First-principles data

Calculations on rhombohedral YCu8Ag3 (#160) with r²SCAN yield a mean Bader effective charge QB of Y of 1.69 e, a mean Bader effective charge QB of Cu of -0.16 e and a mean Bader effective charge QB of Ag of -0.12 e.